{"formula": "layered perovskite distrontium ruthenate", "sg": "No. 139", "expt.": "density = 5.911 g/cm³ (K2NiF4 type)", "xc": "DFT (r2SCAN)", "ρ [g/cm^3]": 5.88, "E_compound − E_competing phases [meV atom⁻¹]": -11, "E_coh [eV per atom]": 5.39, "electronic density of states at the Fermi level N(E_F) [per eV per atom]": 0.22}
{"formula": "orthorhombic barium scandium telluride (BaSc₂Te₄)", "sg": "No. 62", "xc": "r²SCAN+rVV10", "ρ [g/cm^3]": 5.49, "E_compound − E_competing phases [meV atom⁻¹]": -32, "E_coh [eV per atom]": 4.62}
{"formula": "Mn24Co5", "sg": "C2", "xc": "DFT (r2SCAN)", "ρ [g/cm^3]": 6.91, "E_compound − E_competing phases [meV atom⁻¹]": 201, "E_coh [eV per atom]": 3.40, "electronic density of states at the Fermi level N(E_F) [per eV per atom]": 0.57}
{"formula": "rhombohedral potassium lithium yttrium iodide (KLi₂YI₆)", "sg": "No. 146", "xc": "diffusion Monte Carlo on cohesion (with LDA's fixed nodes)", "E_coh (DMC) [eV per atom]": 3.20}
{"formula": "YSbS4", "sg": "P-1", "xc": "r²SCAN+rVV10", "ρ [g/cm^3]": 3.61, "E_compound − E_competing phases [meV atom⁻¹]": 127, "E_coh [eV per atom]": 4.27}
{"formula": "tetragonal barium niobium vanadium oxide (Ba₂NbVO₆)", "sg": "No. 139", "xc": "DFT (r2SCAN)", "heat of formation [eV per atom]": -3.12}
{"formula": "rhombohedral Sc₂NCl", "sg": "No. 166", "xc": "DFT (r2SCAN)", "shear modulus G [GPa]": 64, "E [GPa]": 159}
{"formula": "hexagonal yttrium hafnium nitride (YHf₃N₄)", "sg": "No. 194", "xc": "DFT (r2SCAN)", "heat of formation [eV per atom]": -1.91}